With transition-state theory on r²SCAN+rVV10, we obtain for the etch step (*O)SiF3 + COF2(g) → *OCOF + SiF4(g) (COF2 breaking the last Si-O back bond; once the site has reacted with 2 HF) on amorphous SiO2 with a surface F coverage of 4.1 nm⁻² (at the Si that starts bonded to F at 1.56, F at 1.57, F at 1.57 and O at 1.60 Å, whose 1.60 Å bond breaks, 1.45 nm² cell) (remark: this method missed its lab check on barriers; one patch of a glass that a learned potential made; one site of one small amorphous model; the surface is metastable, as it has a lower form) a log10 of the reaction rate per free site in s⁻¹ from the gas phase at 1 Torr and 25 °C of -31.5, a log10 of the reaction rate per free site in s⁻¹ from the gas phase at 1 Torr and 250 °C of -18.2, a log10 of the reaction rate per free site in s⁻¹ from the gas phase at 1 Torr and 600 °C of -11.0, a decadic logarithm of the barrier-crossing rate constant in s⁻¹ from the adsorbed state at 25 °C of -25.9, a decadic logarithm of the barrier-crossing rate constant in s⁻¹ from the adsorbed state at 250 °C of -10.5 and a decadic logarithm of the barrier-crossing rate constant in s⁻¹ from the adsorbed state at 600 °C of -2.3.